{"formula": "Cu3Au-type PtNi3", "case": "Ni–Pt antisite pair, charge: 0", "xc": "r2SCAN meta-GGA", "energy to exchange two nearby atoms [eV]": 0.29}
{"formula": "anti-CdI2-type Ta2C", "case": "dilute substitutional Ca impurity at the Ta site (Ca_Ta)", "xc": "r2SCAN meta-GGA", "remark": "with a chemical potential of -0.64 eV for the replaced atom", "heat of solution from its element [eV]": 2.91}
{"formula": "arsenopyrite FeAsS", "case": "substitutional Br impurity at the S site (Br_S)", "xc": "r2SCAN with HSE06 band edges", "emission width at 300 K (hole capture at charge 0) [eV]": 0.23}
{"formula": "RuSi4P4", "sg": "P1", "case": "substitutional N impurity at the P site (N_P), site 1a at 0.77 0.64 0.56", "xc": "r2SCAN with HSE06 band edges", "remark": "further charges may be stable", "transition level above valence band (0/-2) [eV]": 2.03, "transition level below conduction band (0/-2) [eV]": 0.21}